Simulation summary

With r2SCAN+rVV10, we obtain for the ligand transfer F* + Al(C2H5)3 → C2H5* + AlF(C2H5)2, which hands C2H5 to a top Al atom (originally bonded to 4 F and 2 O) on amorphous AlOF (1.39 nm² cell) (remark: one site of one small amorphous model; the starting site has a lower form) a zero-point vibrational energy correction to the adsorption energy before reaction of 0.03 eV and a ZPE(separated products) − ZPE(separated reactants) of 0.02 eV.

With r2SCAN+rVV10, we obtain for the reaction O-SbCl2* + H2O → O-SbCl(OH)* + HCl (co-reactant's ligand exchange; following O-H* + SbCl3 → O-SbCl2* + HCl; the grafted Sb is bonded to one O of the surface) on α-cristobalite SiO2(101) with 4.9 single Si-OH groups per nm² (1.63 nm² cell) a ΔE_ZPE of adsorption, prior to reaction of 0.11 eV and a ZPE contribution to the overall reaction energy, with reactants and products both at infinite separation of -0.05 eV.

With r2SCAN+rVV10, we obtain for the ligand transfer F* + HCOOH → HCOO* + HF, which hands HCOO to a top Li atom (originally bonded to 5 F) on LiF(100) (1.18 nm² cell) a zero-point vibrational energy correction to the adsorption energy before reaction of 0.01 eV.

With r2SCAN+rVV10, we obtain for the ligand transfer F* + CCl4 → Cl* + CFCl3, which hands Cl to a top Sc atom (originally bonded to 5 F) on ScF3(100) surface at its five-coordinated site (1.62 nm² cell) a zero-point vibrational energy correction to the adsorption energy before reaction of 0.02 eV and a ZPE(separated products) − ZPE(separated reactants) of 0.03 eV.

Calculations on the etch step F2(g) → F (on a further Ge and a further Si) + F (on the site's neighbour Si), with the surface's Ge-Si parted (the first reaction of F2 near the Ge-Si dimer bond of (*Ge)(*Si)(*SiF)GeF) on (100) surface of Si0.5Ge0.5 in the 2×1 reconstruction with one F at each end of every dimer (at a site with one Ge that starts bonded to F at 1.75, Si at 2.40, Si at 2.47 and Ge at 2.44 Å, 1.22 nm² cell) with r2SCAN+rVV10 (remark: one random arrangement of the alloy) yield a ΔZPE_ads (before reaction) of 0.03 eV and a ΔZPE of reaction, from isolated reactants to product of 0.05 eV.

With r2SCAN+rVV10, we obtain for the etch step HBr(g) → Br (on 1 Ga) + H (on 1 P) (HBr splitting its H-Br bond, starting over Ga and P) on pristine GaP(110) surface (1.25 nm² cell) a zero-point vibrational energy correction to the adsorption energy before reaction of 0.04 eV and a ΔZPE of reaction (separated reactants → product) of 0.08 eV.

Calculations on the reaction N-Zr(NH2)(NMe2)2* + NH3 → N-Zr(NH2)2(NMe2)* + HNMe2 (co-reactant's ligand exchange; following N-H* + Zr(NMe2)4 → N-Zr(NMe2)3* + HNMe2 and then N-Zr(NMe2)3* + NH3 → N-Zr(NH2)(NMe2)2* + HNMe2; the grafted Zr is bonded to one NH and one NH2 of the surface) on (0001) surface of β-Si3N4 covered with NH2 (6.0 nm⁻²) and NH (6.0 nm⁻²) (1.50 nm² cell) with r2SCAN+rVV10 (remark: includes a rearrangement of the surface) yield a ΔE_ZPE for reactant adsorption before reaction of 0.11 eV.

Calculations on the reaction Ga(CH3)3(g) → Ga(CH3)2* + CH3* (dissociative adsorption; Ga(CH3)2 goes to the As atom and CH3 to the In atom) at two bonded surface atoms (bare In and bare As) on clean GaAs(110) (1.35 nm² cell) with r2SCAN+rVV10 (remark: the adsorbed state is at another site) yield a ΔE_ZPE of adsorption, prior to reaction of 0.03 eV.

Calculations on the ligand transfer F* + HBr → Br* + HF, which hands Br to a top Hf atom (originally bonded to 5 F and 3 O) on fluorinated (-111) surface of monoclinic HfO2 with 18.3 F atoms per nm² (1.31 nm² cell) with r2SCAN+rVV10 (remark: the starting site has a lower form; the surface is metastable, as it has a lower form) yield a zero-point vibrational energy correction to the adsorption energy before reaction of 0.05 eV.

Calculations on the etch step (*Si)GeBr3 + Br2(g) → *SiBr + GeBr4(g) (Br2 breaking the last Ge-Si back bond) on slab of Si(111) whose top-layer atoms are each capped with one H (1.15 nm² cell) with r2SCAN+rVV10 yield a ΔZPE_ads (before reaction) of 0.01 eV and a zero-point vibrational energy (ZPVE) correction to the reaction energy, with reactants and products at infinite separation of 0.02 eV.